Within PBEsol, the (010) surface of La3ScO6 (Amm2) (4.7 Å film) (remark: doubtful: the cell's symmetry or starting geometry may have kept it from a lower structure) is found to have an ionization energy of 3.91 eV.

Within HSE06, the (110) surface of Ge1 N2 Sr2 (No. 64) (7.3 Å film) is found to have an ionization energy of 2.93 eV.

Within LDA, a sheet of zirconium tin selenide (ZrSn₃Se₈) (No. 10) (2 layers) is found to have an ionization energy of 6.26 eV.

The (100) surface of mercury phosphide (HgP₂) (No. 33) (9.8 Å film) was studied in HSE06, where its ionization energy equals 5.12 eV.

Within HSE06, the (110) surface of Cd2 O1 Se1 (No. 36) (3.6 Å film) is found to have an ionization energy of 6.49 eV.

The (010) surface of ordered Sc₀.₅Ga₀.₅N (No. 12) (4.6 Å film) was studied in HSE06 (remark: doubtful: the cell's symmetry or starting geometry may have kept it from a lower structure), where its ionization energy equals 4.07 eV.

Within HSE03, the (110) surface of Cs2PdS2 (Cmc21) (10.6 Å film) is found to have an ionization energy of 2.24 eV.

A sheet of Ca1 Mg1 P2 Se6 was studied in HSE06, where its ionization energy equals 6.82 eV.

Within HSE06, the (11-20) surface of ordered Mg₀.₅Cd₀.₅S (No. 160) (6.1 Å film) is found to have an ionization energy of 6.62 eV.

The (100) surface of strontium iridium nickel oxide (Sr₂IrNiO₆) (No. 87) (10.9 Å film) was studied in r²SCAN+rVV10, where its ionization energy equals 5.03 eV.

Within HSE06, the (11-20) surface of ScAgTe2 (P-3m1) (10.4 Å film) is found to have an ionization energy of 5.56 eV.

Within r2SCAN, the (001) surface of Au1 Cs1 S1 Se2 (No. 15) (14.1 Å film) is found to have an ionization energy of 5.12 eV.

Within HSE06, the (100) surface of SrLaGaO4 (I4mm) (7.7 Å film) is found to have an ionization energy of 5.51 eV.

Within HSE06, the (110) surface of Cs2RbScF6 (Fm-3m) (13.2 Å film) is found to have an ionization energy of 8.49 eV.

Within HSE12, a neutral vacant Sn site (next to 6 S) in a sheet of Pt1 S5 Se1 Sn2 (27-atom cell) (remark: doubtful) is found to have an ionization energy of 6.24 eV.

Within PBEsol, the (100) surface of N2 O1 Ta1 Y1 (No. 62) (8.5 Å film) is found to have an ionization energy of 5.25 eV.

A sheet of CoCl₃ (cobalt trichloride) (No. 148) (3 layers) was studied in MVS, where its ionization energy equals 7.26 eV.

Within HSE06, a (001) film of Cr2TeO6 (about 9 Å thick) is found to have an ionization energy of 8.11 eV.

Within HSE12s, the (010) surface of Cd1 S3 Te1 Zn3 (No. 8) (9.9 Å film) is found to have an ionization energy of 6.13 eV.

Within rev-vdW-DF2, the (110) surface of C1 F1 La1 N2 (No. 11) (9.4 Å film) is found to have an ionization energy of 5.53 eV.

Within r²SCAN+SOC, the (110) surface of titanium telluride (Ti₃Te₄) (No. 12) (7.1 Å film) is found to have an ionization energy of 4.61 eV.

The (010) surface of zinc bismuth oxide (ZnBi₂O₄) (No. 12) (8.5 Å film) was studied in r2SCAN, where its ionization energy equals 5.33 eV.

A sheet of ZrS₃ (zirconium trisulphide) (No. 11) (1 layer) was studied in HSE06@PBE, where its ionization energy equals 6.50 eV.

The (010) surface of cesium silver chloride (Cs₂AgCl₇) (No. 139) (15.1 Å film) was studied in PBEsol+D3(BJ), where its ionization energy equals 6.60 eV.

Within rev-vdW-DF2, a sheet of Pt1 S1 Se1 (No. 164) (2 layers) is found to have an ionization energy of 6.04 eV.

Within HSE06, the (11-20) surface of CsRbZn2P2 (P-3m1) (8.1 Å film) is found to have an ionization energy of 3.68 eV.

Within rVV10, a sheet of InSbS (C2/m) (2 layers) is found to have an ionization energy of 5.44 eV.

The (010) surface of Ag1 Br1 H3 N1 (No. 11) (8.9 Å film) was studied in HSE06, where its ionization energy equals 6.02 eV.

The (11-20) surface of lanthanum iron palladium oxide (La₂FePdO₆) (No. 148) (8.5 Å film) was studied in r2SCAN (remark: not the ground state), where its ionization energy equals 5.30 eV.

The (110) surface of barium palladium germanide (Ba₃Pd₂Ge₄) (No. 12) (4.0 Å film) was studied in r2SCAN, where its ionization energy equals 2.61 eV.

A sheet of In₂Te₅ (diindium pentatelluride) (No. 12) (1 layer) was studied in HISS, where its ionization energy equals 5.65 eV.

Within LDA, the (110) surface of calcium gallium iodide (CaGaI₃) (No. 12) (6.5 Å film) is found to have an ionization energy of 6.19 eV.